First-principles data

compound & symmetry & system & functional & remark & result \\
\hline
BaVO3Cl & Pnma & F substituting for O (2-fold site), 1 in 24 & r2SCAN+D3(BJ)-ATM & doubtful: it includes the strain energy of another functional's geometry & substitutional energy -0.60 eV \\
Y2Sc2GaN5 & No. 160 & neutral Y monovacancy (VY) (site 2 of 2), 30-atom host supercell & DD-PBE0 & - & calculated widest band gap in the vicinity of the Fermi level 1.587 eV; calculated HOMO-LUMO energy gap ΔEHL 0.000 eV; largest on-site spin moment 0.246 Bohr magnetons \\